DFT results

MgTi2N3 [Immm], spin-orbit: if heavy; phonons alone in r2SCAN, at 300 K; ρph(300 K) 26.32 μΩ cm; r2SCAN electron mean free path at 300 K, including any spin-orbit correction 5.5 nm
YTiOF5 [I4mm]; r²SCAN; D_calc 2.99 g/cm^3; energy above the convex hull of competing phases 83 meV per atom; atomisation energy per atom 5.95 eV/atom
Si17C18 [R3]; r²SCAN; modulus of rigidity 205 GPa; Young's modulus 474 GPa
HgGaAlSiAs4 [I-4], wavelength: 940, thickness: 600, diameter: 5, bias: 1.2, gap: HSE06, bands: hse06; HSE06, with r2SCAN's spin-orbit correction; computed photodiode Eg 0.97 eV
Ag2HgSnS4 [I-42m], carriers: holes, per-atom: 0.1; r²SCAN; superconducting Tc at 0.1 holes/atom (r2SCAN) 0.4 K; superconducting critical temperature Tc at a hole doping of 0.1 per atom (anisotropic theory, r2SCAN) 0.4 K; r2SCAN λep at a hole doping of 0.1 h⁺/atom 0.42; ω_log (r2SCAN, 0.1 holes/atom) 8.0 meV
WC-type hafnium monosulfide [P-6m2]; r²SCAN; D_calc 10.22 g/cm^3; atomisation energy per atom 6.39 eV/atom; total density of states (TDOS) at EF 0.056 per eV per atom
Li5Sc4TiRh4TlSn5 [I-4]; r²SCAN; D_calc 7.13 g/cm^3; energy above the convex hull of competing phases 26 meV per atom; atomisation energy per atom 4.14 eV/atom
ErZr3Ru4(211) surface [Im-3m]; r2SCAN+U; work function 3.65 eV
Pt2HfS4 [I41/a]; r2SCAN+rVV10; formation enthalpy -1.00 eV/atom
NaSbTeSe [R3m], temperature: 900, bands: hse06, carriers: holes, doping: 19; perturbation theory (r2SCAN); high-frequency dielectric constant ε∞ used in the AMSET calculation 12.4
Na3BSe3 [C2/c]; HSE; highest zone-centre vibrational wavenumber from HSE06, excluding the LO shift 712 cm-1; HSE06 integrated intensity of the strongest infrared band 567 km/mol per formula unit; summed intensity of all IR-active modes per unit volume with the HSE06 hybrid functional 10.73 km/mol per Å³; relative contribution of the most intense peak to the total infrared intensity at the HSE06 level 31 %
GeSi2As [R-3m], temperature: 300; r2SCAN+D4; κL along c at 300 K (r2SCAN-BTE) 3.01 W/m-K
AgNiCoO4 [P21/m]; HSE; computed bandgap energy 1.86 eV
LiCuH2 [R-3m]; r²SCAN; formation enthalpy -0.13 eV/atom
Ni2Al3Si [R3m], spin-orbit: if heavy; anisotropic Eliashberg theory in r2SCAN; Tc (anisotropic Eliashberg, r2SCAN, any SOC correction included) 0.2 K
Y2ReO5(101) surface [I4/m]; r²SCAN; surface formation energy 0.95 J/m2